NiPdAs in P-62m, #189 by MACE-MPA-0 (machine-learned potential) (remark: without LO-TO splitting) => ω_max(Γ) 221 cm-1